| formula | space group | method | result |
|---|---|---|---|
| Sn₁₂Th₃Sm | #123 | r2SCAN meta-GGA | mass per unit volume 8.86 g/cm³; energy above the convex hull of competing phases 29 meV per atom; density of states at the Fermi level 0.60 per eV per atom |
| Fe₂Ho₂Si₂C | #12 | r2SCAN+rVV10 | mass per unit volume 7.94 g/cm³; energy above the convex hull of competing phases -42 meV per atom; density of states at the Fermi level 0.34 per eV per atom |
| AlGeTe₃ | #162 | r2SCAN+rVV10 | mass per unit volume 5.37 g/cm³; energy above the convex hull of competing phases -2 meV per atom; cohesive energy of the solid 3.36 eV per atom |
| Ta₇RaO₉ | #123 | r2SCAN meta-GGA | mass per unit volume 12.34 g/cm³; energy above the convex hull of competing phases 31 meV per atom; cohesive energy of the solid 7.34 eV per atom; density of states at the Fermi level 0.16 per eV per atom |
| CuZr₆O | #2 | r2SCAN meta-GGA | mass per unit volume 6.77 g/cm³; energy above the convex hull of competing phases 90 meV per atom; density of states at the Fermi level 0.77 per eV per atom |
| Bi₂SrO₆ | #162 | r2SCAN meta-GGA | mass per unit volume 6.92 g/cm³; energy above the convex hull of competing phases 21 meV per atom; cohesive energy of the solid 4.09 eV per atom |
| La₄GeP₂ | #122 | r2SCAN+rVV10 | mass per unit volume 6.06 g/cm³; energy above the convex hull of competing phases 28 meV per atom; cohesive energy of the solid 5.36 eV per atom; density of states at the Fermi level 0.99 per eV per atom |
| Hf3SiC | Cmcm | r2SCAN+rVV10 | mass per unit volume 11.74 g/cm³; energy above the convex hull of competing phases 41 meV per atom; cohesive energy of the solid 7.41 eV per atom; density of states at the Fermi level 0.47 per eV per atom |
| MnBaTeO₆ | #149 | r2SCAN meta-GGA | mass per unit volume 5.25 g/cm³; energy above the convex hull of competing phases -68 meV per atom; cohesive energy of the solid 4.76 eV per atom |
| Sc₃AsTe₃ | #221 | r2SCAN+rVV10 | mass per unit volume 5.31 g/cm³; energy above the convex hull of competing phases 138 meV per atom; cohesive energy of the solid 4.67 eV per atom; density of states at the Fermi level 0.20 per eV per atom |
| Th₂C | #227 | r2SCAN meta-GGA | mass per unit volume 10.53 g/cm³; energy above the convex hull of competing phases 51 meV per atom; cohesive energy of the solid 6.75 eV per atom; density of states at the Fermi level 0.84 per eV per atom |
| Fe₂MoB₄ | #71 | r2SCAN meta-GGA | mass per unit volume 7.12 g/cm³; energy above the convex hull of competing phases 30 meV per atom; cohesive energy of the solid 5.97 eV per atom; density of states at the Fermi level 0.31 per eV per atom |